Simulation summary

Q: What does DFT (r2SCAN) give for hexagonal PdNi5 (P-62m, #189)?
A: The density of states within about 0.2 eV of the Fermi energy is 1.523 states/eV per atom, the spin polarization around the Fermi energy is -82.60 % and the largest atomic spin magnetic moment is 0.768 μB.

Q: What does hybrid DFT (HSE06) give for a Sb(P) center (site 1 of 6) in rhombohedral In4Ga3P6As (R3m, #160) (on 1 of 18 sublattice sites)?
A: The calculated largest energy gap near the Fermi level is 1.050 eV and the calculated E_LUMO − E_HOMO is 1.050 eV.

Q: What does DFT (r2SCAN) give for tetragonal MnCo4Ga5 (P4/mmm, #123) (remark: doubtful)?
A: The elastic stiffness constant C44 is 109.0 GPa, the isotropic Poisson ratio (VRH) is 0.332, the aggregate compressional wave velocity V_P is 5.024 km s⁻¹, the transverse acoustic velocity v_T in polycrystalline form is 2.522 km s⁻¹ and the Debye temperature from elastic constants is 367.3 K.

Q: What does hybrid DFT (HSE06) give for tetragonal HfNbTi3C5 (I4mm, #107)?
A: The density of states within about 0.4 eV of the Fermi energy is 0.162 states/eV per atom.

Q: What does DFT (PBEsol) give for trigonal SrSiV2O8 (P-3, #147)?
A: The wavenumber of the lowest-lying optical phonon at the Brillouin zone centre (negative if imaginary) is 24.91 cm-1.

Q: What does rVV10 give for a Te(Ti)⁰ center (9-fold site) in tetragonal Ti3Te2 (I4/mmm, #139) (45-atom supercell, Ti-rich conditions)?
A: The formation enthalpy is 1.78 eV.

Q: What does r2SCAN+rVV10 give for Si substituting for C in MgLa2CoC (P4/mmm) (1 in 6)?
A: The density of states within about 0.4 eV of the Fermi energy is 0.661 states/eV per atom.

Task: estimate the DFT (r2SCAN) result for tetragonal CmCdO2 (P4/mmm, #123) (remark: doubtful).
Answer: density of states within about 0.4 eV of the Fermi energy 0.340 states/eV per atom and spin polarization around the Fermi energy -19.77 %